Simulation summary

CAM-B3LYP run on SrZrO3 in Pnma finished: theoretical direct band gap = 8.597 eV
B3PW91 run on triclinic HgGaCl4 in #2, 1 GPa finished: theoretical direct band gap = 4.368 eV
HSE06+D3 run on rhombohedral ordered In0.75Ga0.25Se in #160, (0001) biaxial strain, ε = +2% finished: theoretical direct band gap = 0.842 eV, E(ε) − E(0) = 5.689 meV/atom, direction-averaged in-plane stress σip (positive for tension) = 1.670 GPa
HSE06 hybrid DFT run on monoclinic LaBiO2Te in #11 finished: theoretical direct band gap = 2.579 eV, median energy of optical transitions = 4.912 eV
GW (G₀W₀@r2SCAN) run on trigonal AlSiO3 in #162, +1.5% biaxial (0001) strain at constant perpendicular cell length finished: theoretical direct band gap = 8.210 eV
HSE06 hybrid DFT run on CsRbK2Pt2Te4 in C2, +1% biaxial strain in the (010) plane, other dimensions held finished: theoretical direct band gap = 1.998 eV, E(ε) − E(0) = 1.569 meV/atom, direction-averaged in-plane stress σip (positive for tension) = 0.695 GPa
r2SCANh run on hexagonal Mg4Nb2S9 in #176 finished: theoretical direct band gap = 2.490 eV
BLYP run on tetragonal Cs2NbO3F in #107 finished: theoretical direct band gap = 2.504 eV